Calculated properties

| Crystal | Symmetry | System | Method | low-frequency dielectric constant |
|---|---|---|---|---|
| rhombohedral ordered Mg$_{0.5}$Zn$_{0.5}$O | R3m, No. 160 | +1.2% (0001) biaxial strain | DFT (PBEsol) | 7.8 |